Computed values

Crystal & Case & Functional & Remark & Result \\
\hline
clean Ru(0001) surface & C atom (bonded to H, 2 C and Hf, and to Ru of the surface) of intact adsorbed HfCp2Cl2, coverage 0.99 per nm² & RPBE ΔSCF on r2SCAN+rVV10 geometries & not checked against measurements; partly dissociated, with a bond stretched by over 18% & core-level C 1s binding-energy shift (relative to C bonded to H, 2 C and Hf in gaseous HfCp2Cl2, after adding the adsorbate-free surface's work function) -1.19 eV \\
hydroxylated α-Al2O3(0001), with 15.3 bridging OH per nm² & band of the antisymmetric C-H stretch of CH3 bonded to Si (6 modes per cell) at the reacting site before the step O-SiMe3* + Al2Me6 → O-Al2Me5* + SiMe4 (earlier: SiMe3(NMe2) binds at O-H and loses NMe2 as HNMe2), 1.4 nm² cell & rev-vdW-DF2 & not checked against measurements & absolute IR intensity A per cell (E-field perpendicular to the surface) 30 km/mol \\